Computed values

r²SCAN+rVV10 predicts that a vacuum-separated HfO2 (111) slab containing 8 cation planes and constructed from the non-centrosymmetric orthorhombic structure (space group Pca2_1) (polar axis ∥ c, H2O adsorbed on both sides (4 per side per 45 Å² cell), the positive side losing 1 H⁺ per cell to the negative side) (remark: not checked against measurements) has a polar displacement in the film's middle as a share of the bulk's (along the bulk's direction) of 102 %, a polar displacement of the cations relative to the anions in the film's middle (in-plane magnitude) of 0.233 Å and a polar displacement of the cations relative to the anions in the film's middle (toward the positive face) of 0.180 Å. r²SCAN gives Co substituting for Al at the (211) twin boundary in θ-CuAl2 (one segregated atom for every 0.74 nm² of boundary) (remark: not checked against measurements) a segregation energy from a substitutional site in bulk CuAl2 (negative if bound) (most stable site) of -0.75 eV.